Computed values

formula & case & method & remark & shorter of the two Si-O distances involved in the reaction at the transition state [angstrom] & longer of the two Si-O distances involved in the reaction at the transition state [angstrom] & shortest reacting Ru–O distance at the TS (of 3) [angstrom] & largest of 3 reacting Ru–O interatomic distances at the saddle point [angstrom] \\
\hline
methylated amorphous SiO$_{2}$ with 2.8 × 10¹⁴ Si-CH$_{3}$/cm² and 1.4 × 10¹⁴ OH/cm² (SiOCH model) & reaction O-[C4H12NSi]* + Ru(acac)3 → O-Ru(acac)2* + [C4H12NSi]acac (Ru(acac)3 = tris(acetylacetonato)ruthenium) at a full inhibitor layer of bis(dimethylamino)dimethylsilane (bound by SiMe2(NMe2)2 + H* → SiC4H12N* + C2H7N; 0.7 per nm²), cell footprint 1.45 nm² & r2SCAN+rVV10 & one patch of a glass that a learned potential made; the slab may have a lower form & 1.82 & 1.91 & 2.02 & 2.95 \\